| Compound | Symmetry | Theory | K [GPa] |
|---|---|---|---|
| Zr2O(AsO4)2 | C2/m | DFT (r2SCAN) | 59.8 |
| NbRuB₃ | Cmcm | DFT (r2SCAN) | 296 |